Crystal	Space group	Case	Functional	Remark	Result
V6NiP	P-3	-	r²SCAN+rVV10	doubtful: it includes the strain energy of another functional's geometry	enthalpy of formation -0.43 eV/atom
InSbSe2	P4/mmm	-	DFT-PBEsol	-	V/N 25.2 Å³/atom
Ti3MoC4	R-3m	-	PET-MAD-S 1.6 (machine-learned potential)	-	G_VRH 164.4 GPa; VRH Young's modulus 404.9 GPa; elastic tensor component C11 466.4 GPa; elastic tensor component C12 137.9 GPa; elastic tensor component C13 155.0 GPa; elastic tensor component C33 434.7 GPa
AlPb2TaO6	Fm-3m	-	DFT-PBEsol	-	V/N 12.0 Å³/atom
Si3C2Sn	P3m1	+1.5% biaxial strain in the (0001) plane	r²SCAN+D3(BJ)-ATM+SOC	-	V/N 15.5 Å³/atom
CaBePH	P3m1	-	DFT-PBEsol	-	theoretical lowest direct bandgap 1.916 eV
HfNb3Co8Al4	Pm-3m	-	DFT-PBEsol	-	crystal density 8.351 g/cc; mean nearest-neighbour distance 2.537 Å; a-axis lattice constant 5.907 Å; average distance from the Hf site to its 8 nearest neighbors 2.599 Å
Ti2V2C3	R3m	at 12 GPa	DFT-PBEsol	-	V/N 9.9 Å³/atom